{"formula": "niobium diarsenide (NbAs2)", "sg": "No. 12", "case": "(100) surface, 8.1 Å thick film", "xc": "DFT (PBE)", "remark": "doubtful: it includes the strain energy of another functional's geometry", "surface energy [J/m²]": 1.4}
{"formula": "L12 TiPt3(111) slab", "case": "13.5 Å thick film", "xc": "DFT (r2SCAN)", "surface energy [J/m²]": 1.8}
{"formula": "rock-salt HfC", "sg": "Fm-3m", "case": "(001) surface, 11.6 Å film", "xc": "DFT (PBE)", "surface energy [J/m²]": 1.7, "measured": "HfC (phase not stated): mean surface energy 2.13 J/m² (1723 K, multiphase equilibrium)"}
{"formula": "strontium disilicide (SrSi2)", "sg": "No. 164", "case": "(11-20) surface, 7.9 Å thick film", "xc": "PET-OMAD-S (machine-learned potential)", "surface energy [J/m²]": 0.7}
{"formula": "PTaC2(11-20) slab", "sg": "No. 160", "case": "12.1 Å thick film", "xc": "PET-OMAD-S (machine-learned potential)", "remark": "doubtful: the cells may differ in a second way, such as a distortion that only some of them made, so their differences needn't come from the stated change", "surface energy [J/m²]": 1.7}
{"formula": "RuIrO4(100) slab", "sg": "No. 113", "case": "8.9 Å thick film", "xc": "DFT (PBEsol)", "surface energy [J/m²]": 2.0}
{"formula": "hcp Hf", "sg": "P63/mmc", "case": "(10-10) surface, 5.5 Å film", "xc": "DFT (PBE)", "remark": "doubtful: it includes the strain energy of another functional's geometry", "surface energy [J/m²]": 1.9}
{"formula": "K4PtPd(11-20) slab", "sg": "No. 166", "case": "10.7 Å thick film", "xc": "DFT (PBEsol)", "surface energy [J/m²]": 0.2}
{"formula": "TaWMo(010) slab", "sg": "No. 42", "case": "4.5 Å thick film", "xc": "PET-OMAD-S (machine-learned potential)", "surface energy [J/m²]": 2.9}
{"formula": "FeVSi2(100) slab", "sg": "No. 4", "case": "13.7 Å thick film", "xc": "PET-OMat-S (machine-learned potential)", "surface energy [J/m²]": 2.2}
{"formula": "nickel(II) sulfide (NiS)", "sg": "No. 225", "case": "(001) surface, 14.0 Å thick film", "xc": "DFT (LDA)", "remark": "doubtful: it includes the strain energy of another functional's geometry", "surface energy [J/m²]": 0.6}
{"formula": "θ-Al2Cu(101) slab", "case": "7.5 Å thick film", "xc": "PET-MAD-S 1.6 (machine-learned potential)", "surface energy [J/m²]": 1.2}